At the Hartree-Fock+SOC level, Li3Sc3Ag3Al2Ga (Imm2) shows an energy relative to the composition-weighted average of LiScAgAl and LiScAgGa in their F-43m forms of 0.492 meV per atom.